| Compound | Functional | Remark | Result |
|---|---|---|---|
| Pnma NiGe(001)/Pm-3m SrMnO3(100) interface | r²SCAN+rVV10 | this method failed a lab check: work of separation | work of separation 2.29 J/m² |
| monolayer α-In2Se3 (octahedral In down) on Td-MoTe2 | r²SCAN+rVV10 with HSE06 band edges | this method failed a lab check: a barrier's change between two contacts, against spectra | electron barrier -0.18 eV; hole barrier 1.718 eV |
| Nb on amorphous HfSiO4 | r²SCAN with HSE06 band edges | a learned potential made the glass; doubtful | hole barrier 4.769 eV |
| SrZr0.5Sn0.5O3/KTaO3 heterojunction, strained to KTaO3 (001) | a dielectric-dependent hybrid + spin-orbit coupling | - | hole barrier from the first layer into the second -0.416 eV; calculated first layer's gap 6.806 eV; calculated second layer's gap 3.775 eV |
| Er3Si5/Si(001), with P segregated at the interface | r2SCAN meta-GGA | - | interface energy 0.72 J/m² |
| Pnnm InS(010)/Cmcm TlI(010) interface | r²SCAN+rVV10 | - | work of separation 0.31 J/m²; shortest distance across 2.93 Å; interface dipole 1.25 eV |
| Pt3Sn(111) on a GaPO4(01−12) substrate | r²SCAN+rVV10 with HSE06 band edges | - | electron barrier 2.92 eV |
| Cmcm ZrSi2(001)/P4_2/mnm SnO2(101) interface | r²SCAN+rVV10 | this method failed a lab check: work of separation | work of separation 2.47 J/m² |
| MgTiO3/GaN stack | r²SCAN with hybrid band edges | a learned potential made the glass | hole barrier 1.194 eV |
| monolayer HfS2/Pt3Sn(111) interface | r²SCAN+rVV10 | - | unrelaxed work of separation 0.674 J/m²; spacing 2.696 Å; work function of the contact 5.190 eV; change of vacuum level on adding the sheet 0.041 eV |
| P3_121 GeO2(10-11)/Im-3m Fe(110) interface | r²SCAN+rVV10 | carriers leaked into the film; an idealized interface; this method failed its lab check | inverse interface capacitance with relaxed ions -1.1 m²/F; added equivalent oxide thickness with relaxed ions -0.4 Å |
| I4_1/amd Mo2N(001)/P-42_1m BaSe3(100) interface | r²SCAN+rVV10 | this method failed a lab check: work of separation | work of separation 2.45 J/m² |
| CuPd(110) on a Mo-ended SrMoO3(001) substrate | r²SCAN+rVV10 | - | work of separation 1.92 J/m²; work of adhesion (at most twice the metal's surface energy) 1.92 J/m²; contact angle 91 degrees; spacing 2.34 Å |
| β-Al0.5Ga1.5O3/β-Al1.5In0.5O3 on β-Ga2O3(−201) | a dielectric-dependent hybrid + spin-orbit coupling | - | electron barrier from the first layer into the second 0.632 eV; calculated first layer's gap 5.409 eV; calculated second layer's gap 6.107 eV |
| Ta0.9La0.1O2.4/GaN stack | r2SCAN meta-GGA | a learned potential made the glass | insulator density 7.070 g/cm³; insulator's optical permittivity 4.065 |
| amorphous Hf0.6Zr0.4O2 on 4H-SiC | r2SCAN meta-GGA | a learned potential made the glass | insulator density 7.466 g/cm³; insulator's optical permittivity 4.256 |